DFT results

Compound, Symmetry, Case, Method, Remark, Result
Ta2VRu5, Pbam, -, BEEF-vdW, -, calculated band gap Eg 0.00 eV
MgZn7S5Se3, P3m1, "neutral S-on-Se antisite (site 3 of 3), 48-atom cell, from the pure elements", N12, doubtful: it includes the strain energy of another functional's geometry, formation energy E_f -0.23 eV
Y5PtTe4, I4/mmm, "(110) surface, 8.9 Å film", GGA-PBEsol, -, work function Φ 3.17 eV
LaO₂, Immm, "(100) slab, 11.1 Å thick", BLYP, -, electron affinity χ 1.39 eV
AgAuS₂, P1̄, -, TASK, -, calculated E_gap (HOMO-LUMO) 0.180 eV
BaRhCu₂, -, "slab cut parallel to the (112̄0) plane, approximately 8 Å thick, indexed in the ordered unit cell, with Ag on the outermost Cu sites", r²SCAN, -, work function Φ 3.48 eV
Nb₂WSi₃C₆, P3m1, "substitutional Ge on the C site (GeC) (site 1 of 6), 1-in-24 replacement", vdW-DF2, -, substitution energy 3.30 eV
TiCoNi2, P4/mmm, "Fe substituting for Ni, 1 in 16", r²SCAN, -, density of electronic states g(E) within roughly 0.4 eV on either side of the Fermi level 0.437 states/eV per atom; degree of spin polarisation around EF -79.19 %; total magnetic moment per cell 8.661 μ_B; largest local magnetic moment (spin contribution) 2.435 μ_B
RhAuCuZn, F4̄3m, "(110) slab, 4.3 Å thick", r²SCAN, -, nearest-neighbor distance averaged over all atoms 2.568 angstrom; vertical distance between the film's topmost and bottommost nuclei 2.425 angstrom; smallest interatomic separation 2.514 angstrom
LiEuPSe₄, Ama2, "neutral P vacancy defect (VP), supercell of 28 atoms", HSE, -, density of electronic states g(E) within roughly 0.4 eV on either side of the Fermi level 0.244 states/eV per atom; degree of spin polarisation around EF 81.11 %; total magnetic moment per cell 27 μ_B; largest local magnetic moment (spin contribution) 6.812 μ_B
CrZn₄, -, "slab cut parallel to the (110) plane, thickness ≈ 13 Å, indexed as {210} in the underlying cubic cell", PBEsol+DMFT, -, largest local d moment surviving at long times in the paramagnet 3.487 μ_B; maximum equal-time d-shell moment 3.684 μ_B
SrCoZnP, P4/nmm, -, PBEsol+DMFT, -, largest local d moment surviving at long times in the paramagnet 0.288 μ_B; maximum equal-time d-shell moment 1.409 μ_B
HfIrRhSn, I4̄m2, "neutral Ir vacancy defect (VIr), 32 atoms per supercell, pure elements as reference", OFR2, doubtful: it includes the strain energy of another functional's geometry, formation energy E_f 1.43 eV
Hf₃Co₂Cu₂Au, Ama2, -, r²SCAN, -, density of electronic states g(E) within roughly 0.4 eV on either side of the Fermi level 0.655 states/eV per atom; formation energy referenced to the P6̄2m phases of Hf₃Co₂Au₃ and Hf₃Co₂Cu₃ -12.51 meV per atom
YCuS₂, P2₁2₁2₁, -, HSE, -, calculated band gap Eg 2.11 eV
AlSiP₃, Pnma, "(001) slab, 12.1 Å thick", SOGGA, -, calculated band gap Eg 0.38 eV